Computed values

- SrLa2Rh9 (R-3m), neutral Rh vacancy (site 3 of 3), 36-atom cell: DFT (r2SCAN) density of electronic states g(E) within roughly 0.4 eV on either side of the Fermi level 0.967 states/eV per atom
- TaNbV2N4 (P-6m2): PBEsol+DMFT maximum PM-phase persistent d-shell moment 0.120 Bohr magnetons, largest instantaneous d-electron local moment 1.696 Bohr magnetons